1. 2H-aluminum nitride, hafnium–vacancy defect pair (Hf_Al–V_N), charge 0, spin 1, about Cs symmetry, nucleus: Al with 4 N at 1.87 to 1.90 Å, 5.31 Å from the atom with the most spin, mean of 2 alike: DD-PBE0 on HSE06 geometries (remark: the isotropic part lacks core polarization) a_iso(²⁷Al) 10.7 MHz, ²⁷Al anisotropic hyperfine constant b (A∥ = a + 2b) 0.90 MHz